Within HSE06 hybrid DFT, diffusion of the O vacancy along the (101) twin boundary in monoclinic HfO2 (charge 0) (remark: the same calculation in r2SCAN missed its lab check; not relaxed in its magnetic state) is found to have a segregation energy from the same defect in bulk HfO2 (negative if bound) of -0.83 eV.
Within a mean-field microkinetic model on r2SCAN+rVV10//rev-vdW-DF2 (worse than guessing on published processes), thermal ALD of NiAl on Al/Ni-terminated NiAl(110) from NiCp(NO), then Al(CH3)2Cl, then H2 (doses: 10 Pa for 2 s then 100 Pa for 10 s then 100 Pa for 10 s, with 5 s purges) (remark: this model missed its lab check; the model has no sink for the precursor's carbon, so any that stays limits growth; saturation is unsure, as dense layers rebuild the surface; the cycles deposit an excess of the co-reactant's metal, with solid Al2O3 favoured; the co-reactant alone keeps depositing its own metal) is found to have a net Ni growth per cycle (400 °C) of 0.026 atoms/nm².
A surface Si atom (bonded to H and 3 N; 0.2 Å below the adsorbate-free surface's top heavy atom) beside reacted H2 (split into H (on N) and H (on Si)) on β-Si3N4 (0001) surface without adsorbates (coverage 0.67 per nm²) was studied in PBEsol ΔSCF on r2SCAN+rVV10 geometries (remark: its lab check passed, but had no case like this; the surface is metastable, as it has a lower form; other products may be lower), where its core-level Si 2p3/2 binding energy (from the vacuum level of the adsorbate-free surface, calibrated to one measured line) equals 106.04 eV and its core-level Si 2p3/2 binding-energy shift (relative to the substrate's own line) equals -0.69 eV.
Within r2SCAN meta-GGA, a Ga atom (neighbours O at 1.82, 1.87, 1.88 and 1.89 Å; nearest metal Ga at 2.89 Å; 6.57 Å from the defect) at an O vacancy holding one H (charge 0; as H on metal; the missing O was bonded to 1 In and 2 Ga; nearest metals Ga at 1.8 Å, Ga at 2.2 Å, In at 2.2 Å, Ga at 2.9 Å and Ga at 3.3 Å) in a-InGaO (In:Ga = 1:5) (remark: not checked against measurements; a learned potential made the glass; it may ionize in a larger cell; this method's Ga and In couplings were 30 to 70% too small in two measured radicals; the isotropic part lacks core polarization; this form is never the stable one in HSE06) is found to have an isotropic ⁶⁹Ga hyperfine coupling of 131 MHz, a principal ⁶⁹Ga hyperfine value (smallest in size) of 128 MHz, a principal ⁶⁹Ga hyperfine value (middle in size) of 128 MHz and a principal ⁶⁹Ga hyperfine value (largest in size) of 136 MHz.
The Zr-Li pair (Zr_Si–Li_i) in low quartz (silica) (charge 0, spin 1/2, about C2 symmetry, nucleus: Zr with 4 O at 1.95 to 2.08 Å, part of the defect and with the most spin) was studied in PBEsol on HSE06 geometries (remark: hardly checked against measurements for such a metal; much of the isotropic part may be the PAW potential's error; the isotropic part is numerically unsure by about 3 MHz; the orbital term is left out, and may be large; the isotropic part lacks core polarization), where its isotropic ⁹¹Zr hyperfine coupling a equals -302 MHz.
Within r2SCAN on r2SCAN+rVV10 geometries, the reaction Se-Se + H2 → Se-H + H-Se of one molecule with one Se-Se bond in a-GeSe2 (at one 2.41 Å bond picked for a low transition state, with the attacked Se bonded to 1 Ge and 1 Se, and the leaving Se to 1 Se and 1 Ge at an angle of 96° to the bond) (remark: barely checked against measurements; a learned potential made the glass; probably about 0.2 eV too low, to judge by coupled cluster on molecules) is found to have a transition-state energy (relative to the free gas and the empty glass) of 1.46 eV and an activation barrier (from the molecule's lowest state beside the bond) of 1.23 eV.
polar orthorhombic (Pca21) HfO2 with Y on 6.25% of the cation sites and V on 6.25% of the cation sites (stress-free, one quasi-random Hf28Y2V2O64 cell, single domain, axis 1 the long one and 3 along the polarization as counted from fluorite) was studied in r2SCAN+rVV10 (remark: not checked against measurements; functionals disagree widely), where its piezoelectric constant e33 equals -1.22 C/m².
Within HSE06 hybrid DFT, a missing Ca atom (v_Ca) in fluorite calcium fluoride (net spin 0 μB at charge 0 and 1 μB at charge -1) (remark: a lower electronic state was found; such values missed their lab check) is found to have a relaxation energy (charge 0, from the geometry of charge -1) of 2.78 eV and a relaxation energy (charge -1, from the geometry of charge 0) of 5.38 eV.
W on Hf's site next to interstitial O in HfZrO4 (Pc) (polar orthorhombic phase, Hf and Zr in alternate (001) planes, charge -2, spin 1, about C1 symmetry, nucleus: Hf with 7 O at 2.04 to 2.25 Å, 3.59 Å from the atom with the most spin) was studied in PBEsol on HSE06 geometries, where its net spin on the atom (in its Voronoi cell) equals 0.005 electrons.
Within r2SCAN meta-GGA, polar orthorhombic (Pca21) Hf0.5Zr0.5O2 with Ba on 3.12% of the cation sites and compensating vacancies on 1.56% of the O sites ((001) film at +2% biaxial strain, one quasi-random Zr16Hf15BaO63 cell, uniform polarization reversal with oxygen crossing the cation planes, through Pbcm) (remark: not checked against measurements) is found to have a switching barrier of 168.4 meV per formula unit, an energy of the reversed state relative to the start, with the dopants left in place of 1.2 meV per formula unit and a spontaneous polarization (half the charge switched along c) of 70.1 μC/cm².
A Ga atom (bonded to 3 N at 1.87 to 1.89 Å; 0.0 Å from the defect's centre; 1.0 Å into the GaN from the interface) at a Ga dangling bond (backed by three N) (charge +1; 1.0 Å into the GaN from the interface) in a stack of SiO2 on GaN(1-100) was studied in HSE06 ΔSCF (remark: atoms' shifts narrowly missed their lab check; one small model of the interface), where its core-level Ga 2p binding-energy shift (relative to the mean line inside the GaN without the defect) equals 1.79 eV.
splitting of Ir(CH2CHCH)* into Ir* and CH2CHCH* on Al/Ir-terminated IrAl(110) precovered by 5.9 Al(CH3) per square nanometre (1.02 nm² cell) was studied in RPBE//rev-vdW-DF2 (remark: this method puts whole depositions too far uphill; the layer rearranges into a higher form than its reference, and a lower one may exist; an adsorbed state may be short-lived), where its reaction energy (each species adsorbed separately) equals 0.76 eV.
Within r2SCAN+rVV10, the reaction Si-N + HCl → Si-Cl + H-N of one molecule with one Si-N bond in Si46N32C26H28 model of a-SiCN:H at 21 at% H (at one 1.79 Å bond picked for a low product, with the attacked Si bonded to 1 H and 3 N, and the leaving N to 3 Si at angles of 89° and 120° to the bond, with the molecule beside it, before it reacts) (remark: the glass is a bond-switching model) is found to have a distance from the attacked Si to the leaving N of 1.79 Å, a distance from the attacked Si to the molecule's Cl of 3.86 Å, a distance from the molecule's Cl to the transferred H of 1.36 Å and a distance from the leaving N to the transferred H of 4.36 Å.
Within PBE0-D3(BJ)/SMD//B3LYP-D4, H3PO4-mediated Si–N bond cleavage in the SiF3-NHSiH3 cluster model of SiN_x in water (6 further explicit waters, etchant at 1 mol/L, an alternative to the lowest path found, associative path) (remark: this method missed its lab check; rough, as a constrained structure stands in for a saddle; ωB97M-V's Si-N barriers are far below those from measured etch rates) is found to have a Gibbs energy barrier at 25 °C (largest rise from the reactants or any minimum reached first) of 41.2 kJ/mol.
Au on the Mg site (Au_Mg) in magnesium oxide (net spin 1 μB at charge 0 and 0 μB at charge -1) was studied in HISS (remark: such values missed their lab check), where its relaxation energy (charge 0, from the geometry of charge -1) equals 1.45 eV, its Huang Rhys factor (charge 0, from the geometry of charge -1) equals 23, its effective phonon energy (charge 0, along the 0/-1 configuration coordinate) equals 56 meV, its relaxation energy (charge -1, from the geometry of charge 0) equals 1.55 eV, its Huang Rhys factor (charge -1, from the geometry of charge 0) equals 25 and its effective phonon energy (charge -1, along the 0/-1 configuration coordinate) equals 55 meV.
Within DD-PBE0 on r2SCAN geometries, an extra Fe atom in OSG (SiCOH) in which one quarter of the bridges are CH2 (charge +2, Fermi level at mid-gap, mean over cells' lowest sites) (remark: not checked against measurements; the glass is a bond-switching model) is found to have a solution energy (against a free Fe atom) of -0.37 eV.